Calculated properties

Calculations on a (112) slab of CeMg2Si2-type BaPd₂As₂ with r2SCAN yield a surface energy σ of 0.8 J m-2.

With r2SCAN+rVV10, we obtain for a (102) slab of copper aluminium ditelluride (space group I-42d, #122) a surface energy σ of 0.6 J m-2.

Calculations on the (010) surface of Ti(TeO3)2 (space group P21/c) with r2SCAN+rVV10 yield a surface energy σ of 0.8 J m-2.

With r2SCAN, we obtain for the (01-15) surface of NaSc2AsS2 (space group R-3m) a surface energy σ of 0.7 J m-2.

With r2SCAN, we obtain for the (110) surface of Ti3Sb (space group Pm-3n) a surface energy σ of 1.6 J m-2.

Calculations on a (100) slab of Cs₂Au₂Cd (space group Immm, #71) with r2SCAN+rVV10 yield a surface energy σ of 0.3 J m-2.

Calculations on a (210) slab of cubic barium metatitanate (space group Pm-3m, #221) with r2SCAN yield a surface energy σ of 1.1 J m-2.

Calculations on the (170) surface of Ta5W4B2 (space group Cmmm) with r2SCAN yield a surface energy σ of 3.5 J m-2.